Computed values

* tetragonal Rh$_{2}$CoAl$_{3}$ (P4/mmm, tetragonal), neutral Vac$_\text{Co}$ center, 24-atom cell, μ$_{i}$ = μ$_{i}$(pure element): hybrid DFT (HSE06) (remark: doubtful: it includes the strain energy of another functional's geometry) defect formation energy 1.50 eV
* trigonal Cd$_{3}$HgZn$_{2}$S$_{6}$ (P3m1, trigonal), N$_\text{S}$ center (site 5 of 6), substituted fraction x = 1/18: WC (remark: doubtful) net spin moment of the cell 0.132 μB, largest spin moment on one atom 0.021 μB